initially clean Mo(100) surface with S at a coverage of 15.2 × 10¹⁴ cm⁻², recoil ejection of S from the surface, single trajectory, topmost S bonded to 3 Mo atoms of the slab and given 6.365 eV of kinetic energy along the outward normal, 0.79 nm² supercell, T = 0 K | r2SCAN molecular dynamics | kinetic energy of the S along the normal (at 8.87 fs): 4.99 eV | kinetic energy of the S along the normal (at 19.84 fs): 2.84 eV | kinetic energy of the S along the normal (at 35.14 fs): 1.30 eV | kinetic energy of the S along the normal (at 56.75 fs): 0.67 eV | kinetic energy of the S along the normal (at 82.22 fs): 0.41 eV